First-principles data

1. α-cristobalite SiO2(101) with 4.9 NH2/nm², reaction N-H* + AlMe2(OiPr) → N-AlMe(OiPr)* + CH4 (first ligand exchange), 1.63 nm² simulation cell: r2SCAN+rVV10 (remark: the surface is metastable, as it has a lower form) d_Al-N (new bond, final state) 1.82 Å
2. otherwise clean GaN(10-10), reaction AlCl3(g) + NH2* → NH(AlCl2)* + HCl(g) (exchange with a surface group; the two bonds swap partners) at a surface Ga atom, a neighbouring N bears H, 1.32 nm² cell: r2SCAN+rVV10 d_Al-N (new bond, final state) 1.90 Å
3. NH2/H-terminated AlN(10-10), with one NH2 per surface Al and one H per surface N, reaction N-H* + AlMe2(OiPr) → N-AlMe(OiPr)* + CH4 (first ligand exchange), 0.93 nm² simulation cell: r2SCAN+rVV10 (remark: other bonds change too) d_Al-N (new bond, final state) 1.81 Å
4. amorphous Si3N4 with 4.3 NH2 and 4.3 NH per nm², reaction N-H* + AlHMe2 → N-AlMe2* + H2 (AlHMe2 = hydridodimethylaluminium), 1.16 nm² cell: r2SCAN+rVV10 (remark: its edge-sharing tetrahedra may be unusually reactive; one patch of a glass that a learned potential made; the slab has a lower form) r(Al–N) for the bond formed, product structure 1.85 Å